Calculated properties

r2SCAN predicts that an O atom (bonded to 1 In and 2 Ga; 2.46 Å from the defect) at interstitial H (charge -1; as H on metal; nearest metals Ga at 1.7 Å, In at 2.3 Å, Ga at 2.5 Å, Ga at 2.6 Å and Zn at 3.1 Å) in amorphous InGaZnO4 generated with a cooling rate of 270 K/ps (remark: not checked against measurements; a learned potential made the glass; usually not the lowest form at this charge; without the cell's charged background, about 0.2 eV higher per unit of positive charge; with the core hole its sign may differ) has an initial-state contribution to the O 1s binding energy shift from the average over O atoms in the defect-free film of 0.13 eV and an initial-state chemical shift of the O 1s XPS binding energy from the same atom's defect-free value of -0.28 eV.

r2SCAN predicts that an O atom (bonded to 1 Ga and 3 Zn; to 1 In, 1 Ga and 2 Zn without the defect; 3.33 Å from the defect) at interstitial H (charge +1; as a hydroxyl; nearest metals Ga at 2.3 Å, Zn at 2.5 Å, In at 2.6 Å, In at 2.9 Å and Ga at 2.9 Å) in amorphous In-Ga-Zn oxide (In:Ga:Zn = 1:3:6) (remark: not checked against measurements; a learned potential made the glass; without the cell's charged background, about 0.2 eV higher per unit of positive charge; with the core hole its sign may differ) has an initial-state contribution to the O 1s binding energy shift from the average over O atoms in the defect-free film of -0.33 eV and an initial-state chemical shift of the O 1s XPS binding energy from the same atom's defect-free value of -0.18 eV.